Computed values

MACE-MPA-0 (machine-learned potential) predicts that the Ni₄Zn(10-11) surface (R-3m) (6.5 Å film) has a surface formation energy of 2.2 J m-2.